Pb7S5SeTe (space group Cm, No. 8), neutral sulfur vacancy (site 3 of 5), 42-atom cell, μ_i = μ_i(pure element)
functional: PBEsol
remark: doubtful: it relaxed to a cell whose proportions differ from the given one's by over 8%
E_form: 2.13 eV

GaRhZn2 (space group P4/mmm, No. 123), neutral gallium vacancy, 32-atom cell, μ_i = μ_i(pure element)
functional: r²SCAN+rVV10
remark: doubtful
E_form: 0.90 eV